DFT results

tetrataenite (NiFe), (110) slab, 3.5 Å thick | PBEsol | E_vac − EF: 4.78 eV
Ir2SbAsTe2 (P21) | MACE-MPA-0 (machine-learned potential) | shear sound speed (polycrystalline): 2.663 km/s | θD from elastic constants: 316.4 K
ordered Cd0.5Zn0.5Te (No. 115), Mn dopant on a Zn site, 1-in-8 replacement | PET-OMat-S (machine-learned potential) | ΔE_sub: 0.64 eV
Ti-Pt-Au compound Ti6PtAu (No. 200) | HSEsol | density of electronic states g(E) within roughly 0.4 eV on either side of the Fermi level: 0.763 states/eV per atom